Computed values

V5B2Si (Fmmm) by r2SCAN => density of states within about 0.4 eV of the Fermi energy 0.429 states/eV per atom
NbTaSSe3 (P3m1), substitutional chlorine on the selenium site (site 2 of 6), 1 out of 18 by PBE+D3(BJ) (remark: doubtful) => density of states within about 0.4 eV of the Fermi energy 0.651 states/eV per atom
YGdSb2 (R-3m), neutral gadolinium antisite on the yttrium site, 28-atom host supercell by r2SCAN => density of states within about 0.4 eV of the Fermi energy 0.121 states/eV per atom, spin polarization near the Fermi level 12.80 %, total spin moment per cell 56.23 μ_B, maximum site-projected spin moment 7.068 μ_B
CsTiBr3 (P63/mmc) by LDA => density of states within about 0.4 eV of the Fermi energy 0.564 states/eV per atom, spin polarization near the Fermi level 62.12 %, maximum site-projected spin moment 0.982 μ_B
rock-salt HfN (Fm-3m) by r2SCAN => density of states within about 0.4 eV of the Fermi energy 0.273 states/eV per atom
Nb2TaN3 (Amm2), substitutional hafnium on the tantalum site, 1 out of 5 by PBEsol => density of states within about 0.4 eV of the Fermi energy 0.232 states/eV per atom
PtIrTi2Si4 (Pm), biaxially strained by +1.5% in the ordered crystal's own (100) plane by PBE => density of states within about 0.4 eV of the Fermi energy 0.475 states/eV per atom
Co12MgLiP8 (P-6m2) by PBE => density of states within about 0.4 eV of the Fermi energy 0.593 states/eV per atom, mixing energy relative to MgCo6P4 and LiCo6P4 in the P-6m2 structure -1.295 meV per atom
Mo2Ta2SSe7 (P3m1), substitutional arsenic on the selenium site (site 4 of 7), 14.3% As substitution by r2SCAN (remark: doubtful) => density of states within about 0.4 eV of the Fermi energy 0.511 states/eV per atom
AlScAs2 (R-3m), substitutional sulfur on the arsenic site, 7.14% S substitution by rSCAN => density of states within about 0.4 eV of the Fermi energy 0.194 states/eV per atom
NbMoS4 (Cm) by r2SCAN+D3(BJ) => density of states within about 0.4 eV of the Fermi energy 0.477 states/eV per atom
ZrBr3 (P63/mcm) by PBE+D3(BJ) (remark: doubtful) => density of states within about 0.4 eV of the Fermi energy 0.295 states/eV per atom
NbSSe (P-6m2), Bi substituting for Nb (next to 6 S), 1 in 8 by r2SCAN => density of states within about 0.4 eV of the Fermi energy 0.522 states/eV per atom
YMg4Ca (P-6m2) by PBEsol => density of states within about 0.4 eV of the Fermi energy 0.838 states/eV per atom
TaVO4 (I4_1md) by PBEsol => density of states within about 0.4 eV of the Fermi energy 0.353 states/eV per atom, spin polarization near the Fermi level 92.46 %, maximum site-projected spin moment 1.734 μ_B
MoRe2O9 (P-3m1) by r2SCAN+rVV10 => density of states within about 0.4 eV of the Fermi energy 0.180 states/eV per atom
InAg3 (P-3m1), neutral indium antisite on the silver site (next to 12 Ag), 36-atom host supercell by r2SCAN => density of states within about 0.4 eV of the Fermi energy 0.296 states/eV per atom
Al3As3N8 (Pm) by PBE+D3(BJ) => density of states within about 0.4 eV of the Fermi energy 0.053 states/eV per atom
TaHf4S6Te4 (P-3m1), substitutional chlorine on the tellurium site (site 2 of 2), 1 out of 16 by rev-vdW-DF2 => density of states within about 0.4 eV of the Fermi energy 0.360 states/eV per atom
MoTaTe4 (P-6m2) by r2SCAN+rVV10 (remark: doubtful: the average over energy may be far from the value at the Fermi level itself, and can even change the other way) => density of states within about 0.4 eV of the Fermi energy 0.405 states/eV per atom
MoW2Ge2Si4 (Fmm2), substitutional vanadium on the tungsten site (next to 2 Ge and 8 Si), 1 out of 6 by optB88-vdW => density of states within about 0.4 eV of the Fermi energy 0.228 states/eV per atom
Cd4S3Se (R-3m), As substituting for S (site 2 of 2), 1 in 12 by PBE => density of states within about 0.4 eV of the Fermi energy 0.196 states/eV per atom
VMo2WS8 (Pmm2), substitutional arsenic on the sulfur site (next to 1 Mo and 2 W), 6.25% As substitution by GFN1-xTB (tight binding) => density of states within about 0.4 eV of the Fermi energy 0.605 states/eV per atom
Mo4GaS8 (F-43m) by PBEsol (remark: doubtful) => density of states within about 0.4 eV of the Fermi energy 0.368 states/eV per atom, spin polarization near the Fermi level -12.90 %
CSi2 (P-3m1), substitutional tin on the carbon site, 1 out of 8 by PBE => density of states within about 0.4 eV of the Fermi energy 0.186 states/eV per atom
NbSiC2 (P6_3mc), neutral silicon antisite on the niobium site, 32-atom host supercell by SCAN => density of states within about 0.4 eV of the Fermi energy 0.342 states/eV per atom
NaCl-type ScP by PBE+SOC => density of states within about 0.4 eV of the Fermi energy 0.142 states/eV per atom
HfZrNbN3 (Imm2), Ta substituting for Nb, 11.1% Ta by r2SCAN => density of states within about 0.4 eV of the Fermi energy 0.312 states/eV per atom
Ti7WN8 (P-3m1), neutral titanium-site vacancy (site 1 of 3), 32-atom host supercell by r2SCAN => density of states within about 0.4 eV of the Fermi energy 0.464 states/eV per atom
TaS2, substitutional selenium on the sulfur site in a sheet, 1 out of 24 by rev-vdW-DF2 => density of states within about 0.4 eV of the Fermi energy 0.456 states/eV per atom
Mo (R-3m) by r2SCAN+rVV10 => density of states within about 0.4 eV of the Fermi energy 0.587 states/eV per atom
BiNb6Sb (Pm-3), neutral antimony-site vacancy, 32-atom host supercell by PBE (remark: doubtful) => density of states within about 0.4 eV of the Fermi energy 0.860 states/eV per atom